Simulation summary

Compound & Space group & Case & Functional & Remark & Net magnetic moment [μB/atom] \\
\hline
Mg2Sc3MnS8 & R-3m & - & HSE12 & - & 0.29 \\
SmO2 & C2/m & - & GGA-PBEsol & - & 1.67 \\
GdScCu$_4$ & Pnnm & - & HSE & - & 1.24 \\
ZnNiO$_2$ & R3m & ferromagnetic alignment & WC & - & 0.50 \\
CrCl$_2$ & Cmc2$_1$ & - & rVV10 & not the ground state & 1.33 \\
Mn2IrAl2B2 & Cmmm & - & r²SCAN & - & 0.47 \\
C$_{14}$H$_{10}$Cl$_4$FeO$_2$S$_7$ & P-1 & - & r²SCAN+D3(BJ)+SOC & - & 0.13 \\
PtPd$_3$Ni$_4$ & I4/mmm & under biaxial strain of +1.5% in the (001) plane & GGA-PBEsol & - & 0.54 \\
LaCuSb$_2$O$_7$Cl & P4/mmm & under 12 GPa & MS0 & doubtful: the run may have ended in a false, metastable or unconverged electronic or spin state & 0.00 \\
Zr2IrCo & R-3m & - & r²SCAN & - & 0.00 \\
CoInNi$_4$ & Pm & - & DFT-LDA & - & 0.50 \\
W$_5$Mn$_3$ & I4/mmm & - & GGA-PBEsol & doubtful & 0.09 \\
Co3Pd8 & C2/m & - & SOGGA & - & 0.79 \\
BaCoBi2 & Cmcm & spins ferromagnetic & N12 & - & 0.12 \\
Mn$_2$Pt$_5$Co & P3m1 & under biaxial strain of +1.5% in the (0001) plane & r²SCAN & - & 1.39 \\
FePd$_7$ & Fm-3m & (110) in-plane biaxial strain of +2.25%, no out-of-plane cell relaxation & GGA-PBEsol & - & 0.66 \\